Simulation summary

r²SCAN with semicore states run on glassy InGaZnO4, O atom (bonded to 2 In and 2 Zn at 2.02 to 2.16 Å), defect-free, quenched sample 4 (remark: such values missed their lab check; a learned potential made the glass; the sign means little, as η is near 1) finished: C_Q(¹⁷O) = 1.70 MHz